{"formula": "P_Al at the coincidence-site-lattice interface between Al-terminated θ-CuAl2(001) and Ta-terminated WC-type TaN(0001)", "case": "1 solute per 1.08 nm², 3:15 surface unit cell match, twist angle 15°, TaN strain 0.1% and -3.7%", "xc": "r2SCAN", "remark": "not checked against measurements; an idealized interface, with no sites tried inside the TaN; may depend strongly on the coverage; the host has moments that may be an artifact; the conductor would break within itself first; the fracture surfaces are metastable", "surface segregation energy from a substitutional site in bulk CuAl2 to the TaN fracture surface (negative if favorable) [eV]": -2.93}
{"formula": "Cu-site W at the Al-terminated θ-CuAl2(001)–BLG coincidence interface", "case": "solute density one per 1.08 nm², 3:20 coincidence cell, 15° rotation, graphene strained by 3.5% and -0.4%", "xc": "r²SCAN+rVV10", "remark": "not checked against measurements; an idealized interface, with no sites tried inside the graphene", "free surface segregation energy, bulk CuAl2 substitutional site → CuAl2 fracture surface (negative when surface-bound) [eV]": -0.13}